Calculated properties

1. tetragonal Ca2MgPbGe2 in #115: SevenNet-l3i5 (machine-learned potential) formation energy referenced to the F-43m phases of CaMgGe and CaPbGe -2.758 meV atom⁻¹